| Crystal | Case | Theory | Remark | Result |
|---|---|---|---|---|
| Ni(CO)4 adsorbed on Al/Ni-terminated NiAl(110) precovered with 2.1 C2H5 per nm² | 0.94 nm² cell | rev-vdW-DF2 | an adsorbed state may be short-lived | shortest Ni-Ni bond length at the adsorbate/surface interface 2.53 Å; closest Ni(ads)–Al(surf) contact 2.71 Å; closest C(ads)–Ni(surf) contact 1.80 Å; longest Ni–C bond in the adsorbed species 2.12 Å; longest C–O bond in the adsorbed species 1.18 Å |
| Ni(CH3C(O)CHC(CH2)O)/Ni(111) | - | rev-vdW-DF2 | - | shortest Ni-Ni bond length at the adsorbate/surface interface 2.26 Å; closest C(ads)–Ni(surf) contact 1.99 Å; closest O(ads)–Ni(surf) contact 2.03 Å; maximum C-C bond length within the adsorbate 1.50 Å; longest Ni–O bond in the adsorbed species 1.96 Å; longest C–O bond in the adsorbed species 1.33 Å |